First-principles data

MgRhCu (space group Imma) was studied in DFT-r2SCAN, where its average Mg Bader charge equals 1.60 e, its average Rh Bader charge equals -1.30 e and its average Cu Bader charge equals -0.30 e. CaRuO4 (space group I4_1/amd) was studied in DFT-r2SCAN, where its largest sphere-integrated spin magnetic moment equals 0.78 μ_B. Within DFT-r2SCAN, La2IrPtZn (space group P4/nmm) is found to have a shear modulus of elasticity of 24.8 GPa, an E-modulus of 67.2 GPa, a Poisson's ratio ν of 0.35, a theoretical density of 10.2 g/cc, a hydrostatic bulk modulus of 75.7 GPa and an elastic anisotropy index Aᵁ of 0.05. Within r²SCAN+rVV10, Tl3GeTe3 (space group P-1) is found to have an atomic volume of 33.8 Å³ per atom.